K3Ag3Sb2 (space group R-3m) by LDA -> conduction-band effective mass 0.19 m0
In2MnZnF6 (space group Fm-3m), (110)-plane biaxial strain: -1% by r2SCAN -> maximum site-projected spin moment 4.413 Bohr magnetons, ΔE vs. the undeformed cell 0.892 meV/atom, avg. in-plane stress (+ = tension) -1.009 GPa